Simulation summary

| crystal | symmetry | system | method | result |
|---|---|---|---|---|
| LiCa2AgBr6 | R3 | +1.5% uniaxial strain along [1-100] | HSE06 | computed smallest direct gap 4.579 eV; energy relative to the unstrained cell 0.455 meV/atom; uniaxial stress, positive in tension 0.328 GPa |
| K2TiCl2I4 | C2/m | - | GW (G₀W₀@PBEsol) | computed smallest direct gap 2.567 eV |
| ordered Sc0.5In0.25Ga0.25N | P2/m | under biaxial strain of +1.6% in the (001) plane | DD-r2SCANH | computed smallest direct gap 3.025 eV |
| CdZn6Se7 | R3m | - | EV93 | computed smallest direct gap 1.648 eV |